First-principles data

When BaSrTi2O6 (P4mm) (+1.5% biaxial strain in the (001) plane) is calculated with DFT (PBEsol), the lattice parameter a is 3.988 Å, the c-axis length is 7.811 Å, the ρ is 5.570 g/cm³, the mean distance to the closest neighbouring atom is 2.113 Å, the shortest Sr–X distance (X in the first shell) is 2.729 Å and the distance from Sr to its farthest first-shell neighbor is 2.820 Å.
When monoclinic AlInGa2Sb4 (aluminum indium gallium antimonide) (Pm) (-0.8% biaxial strain in the (001) plane) is calculated with DFT (PBE), the lattice parameter a is 6.264 Å and the b is 4.434 Å.
When Ni3MgO4 (Pm-3n) is calculated with rigid-ion Morse (force field), the V/N is 11 Å³ per atom.
We ran DFT (PBEsol) on 1T-palladium ditelluride (-2% biaxial strain in the (0001) plane) and found that its DOS within ~0.2 eV of EF is 0.484 states/eV per atom, its strain energy Es is 7.397 meV/atom and its mean biaxial stress (tension positive) is -2.505 GPa.
We ran DFT (PBEsol) on rhombohedral cadmium zirconate (CdZrO3) (R3c) (+0.5% biaxial strain in the (10-10) plane) and found that its V/N is 13 Å³ per atom.
We ran DFT (r2SCAN) on trigonal KMgBiH6 (potassium magnesium bismuth hydride) (P3m1) and found that its elastic tensor component C33 is 23.29 GPa, its elastic tensor component C44 is 6.61 GPa, its Poisson's ratio (Voigt–Reuss–Hill average) is 0.230, its longitudinal acoustic velocity (polycrystalline average) is 2.443 km s⁻¹, its transverse sound velocity vt of the polycrystalline aggregate is 1.447 km s⁻¹ and its elastic Debye temperature θD is 189.1 K.
When monoclinic Al5GaP3Sb3 (Cm) (+1% uniaxial strain along [010]) is calculated with DFT (LDA), the strain energy Es is 0.613 meV/atom and the uniaxial normal stress (compression negative) is 0.885 GPa.
We ran PBE0@PBE on rhombohedral CdHgZr2S6 (cadmium mercury zirconium sulfide) (R32) (+0.8% biaxial strain in the (0001) plane) and found that its theoretical minimum vertical band gap is 2.890 eV.
We ran rSCAN on HfC (P63/mmc) and found that its theoretical band gap is 0.0 eV.
We ran DFT (PBEsol) on InAlPAs (Pmm2) and found that its lattice parameter a is 4.068 Å, its b is 4.094 Å, its c-axis length is 5.771 Å, its ρ is 4.280 g/cm³, its mean distance to the closest neighbouring atom is 2.451 Å and its shortest As–X distance (X in the first shell) is 2.460 Å.
When trigonal InGa3Se4 (indium gallium selenide) (P3m1) is calculated with PBE+D3(BJ), the lowest Γ-point phonon frequency excluding acoustic modes (imaginary reported as negative) is 19.90 1/cm.
We ran PET-MAD-S 1.6 (machine-learned potential) on tetragonal Al2AsN (P4/mmm) (-3% uniaxial strain along [100]) and found that its V/N is 13 Å³ per atom.